First-principles data

Task: estimate the DFT-r2SCAN result for Sb transport along the (10-12)/[1-210] symmetric tilt grain boundary in hexagonal close-packed Ru (remark: this method missed its lab check).
Answer: migration energy of the substitutional antimony–ruthenium vacancy complex along [1-210] 2.57 eV and migration energy of the substitutional antimony–ruthenium vacancy complex along [10-1-1] 3.04 eV